rock-salt SnTe (Fm-3m) (+0.75% biaxial strain in the (0001) plane) was studied in PBE, where its energy relative to the unstrained cell equals 0.462 meV/atom and its mean in-plane stress, positive in tension equals 0.381 GPa.